Computed values

| compound | space group | system | theory | result |
|---|---|---|---|---|
| monoclinic Cs1 Nb1 Rb2 Se3 Te1 | Cm | +2% uniaxial strain along [010] | LDA | energy relative to the unstrained cell 0.753 meV/atom; uniaxial stress, positive in tension 0.336 GPa |
| rhombohedral Ag2 Cu3 | R3̄m | - | LAK | density of states within about 0.2 eV of the Fermi level 0.261 states/eV per atom |